r²SCAN run on Nb5Te4 in I4/m, B substituting for Te, 1 in 12 finished: density of states within about 0.4 eV of the Fermi level = 0.540 states/eV per atom
PBEsol run on cubic PtFe₇ in Im3̄m, neutral Fe vacancy defect (next to 6 Fe and 2 Pt), Pt-rich case, periodic cell with 32 atoms finished: formation energy = 1.97 eV
PBEsol+D3(BJ) run on tetragonal Na₂H₄AlO₄Cl in P4/nmm, neutral antisite Na on the Al sublattice, 48 atoms per supercell, pure elements as reference (remark: doubtful: it includes the strain energy of another functional's geometry) finished: formation energy = 9.00 eV
MVS run on hexagonal Hf₄C₂SbAs in P6̄m2 finished: density of states within about 0.2 eV of the Fermi level = 0.464 states/eV per atom